[rev-vdW-DF2] SiH4 on NiSi2(111) with Si termination and an Cl precoverage of 9.5 per nm², surface cell area 1.15 nm² (remark: the surface itself rearranges): internal Si-H bond length of the adsorbate = 1.49 angstrom
[rev-vdW-DF2] SiH3Cl on Mo3Si(110) with Si termination and an Cl precoverage of 8.9 per nm², surface cell area 1.35 nm²: internal Si-H bond length of the adsorbate = 1.49 angstrom, internal Si-Cl bond length of the adsorbate = 2.07 angstrom